half-Heusler ScNiBi (F-43m) by PET-OMAD-S (machine-learned potential) → volume per atom 19.5 Å³ per atom
OsSi (Pm-3m) by PET-OMAD-S (machine-learned potential) → bulk elastic modulus 286 GPa